Calculated properties

formula & case & functional & remark & piezoelectric constant d33 [pm/V] & piezoelectric constant d31 [pm/V] & piezoelectric constant d15 [pm/V] & piezoelectric constant d33,f of a clamped film (along c) [pm/V] \\
\hline
(Li, Hf)-codoped w-GaN with Li on 8.33% and Hf on 16.7% of cation sites & zero external stress, random alloy modelled by one Ga36Hf8Li4N48 SQS, no domain walls & DFT-LDA & the same calculation in r2SCAN+rVV10 missed its lab check & 9.8 & -3.7 & -4.0 & 6.64 \\
wurtzite GaN with Gd on 8.33% of the cation sites & stress-free, one quasi-random Ga44Gd4N48 cell, single domain & r²SCAN+rVV10 & this method missed its lab check & 4.5 & -2.2 & -3.7 & 3.11 \\